Computed values

r²SCAN+rVV10 predicts that the reaction In(CH3)2* + H* → InCH3* + CH4(g) (elimination from an adsorbed fragment; the group's CH3 leaves with the other site's H) at two bonded surface atoms (In-H and N-In(CH3)2) on otherwise clean InN(10-10) surface (slab model with a 1.61 nm² lateral cell) (remark: not checked against measurements; a lower path may exist; the surface rearranged as it relaxed) has an Ea from the start of the path of 1.64 eV and a reverse activation energy from the adsorbed products of 1.80 eV.
HSE06 on r²SCAN+rVV10 geometries predicts that antipolar Pbca HfO2 co-doped with 6.25% Y on the cation sublattice and 3.12% H on the anion sublattice (unstressed, disorder represented by a single Hf30Y2O62H2 quasirandom cell) (remark: not checked against measurements) has a calculated band gap (counting any defect levels) of 5.88 eV.